DFT results

1. Ba1 Se4 Sn1 Tl2 in I-42m: r2SCAN+rVV10 electron mass (in the ab plane) 0.74 m_e, electron mass (along c) 0.67 m_e
2. La2Ni4GaSn3 in P-4m2: r2SCAN electrons per atom (filled shells, Ga 4s) 1.3, band centre from the Fermi level (filled shells, Ga 4s) -6.23 eV, electrons per atom (filled shells, Ga 4p) 2.2, band centre from the Fermi level (filled shells, Ga 4p) -2.77 eV, electrons per atom (filled shells, Sn 5s) 1.4, band centre from the Fermi level (filled shells, Sn 5s) -7.72 eV
3. As3 Cs4 in Cmcm: r2SCAN+rVV10 hole mass (along c) 2.1 m_e, hole mass (along a) 6.0 m_e, hole mass (along b) 6.3 m_e
4. Ge2 Rh5 Sc2 Zn1 in P4/mbm: r2SCAN resistivity times mean free path along worst axis 74.9 ×10⁻¹⁶ Ω m²